At the r²SCAN+rVV10 level, P6/mmm YB2(10-11) on P63/mmc WS2(0001) shows a shortest nearest-neighbor distance across the interface of 2.82 Å and a potential step due to the interface dipole of -1.06 eV.
At the r²SCAN+rVV10 with HSE06 band edges level, Rh(111) on ZrSiO4(100) (zircon structure) shows a barrier height Φ_Bn of 2.72 eV.
At the r²SCAN+rVV10 level, a film of AgAlO2(10-10) on cubic SrZrO3(110) shows a work of separation per unit area of 1.02 J m⁻², a shortest nearest-neighbor distance across the interface of 1.88 Å and a potential step due to the interface dipole of 0.869 eV.
At the r²SCAN+rVV10 level, a film of NiO(100) on SrBi2O4(100) shows a work of separation per unit area of 0.595 J m⁻², a shortest nearest-neighbor distance across the interface of 2.28 Å and a potential step due to the interface dipole of 0.897 eV.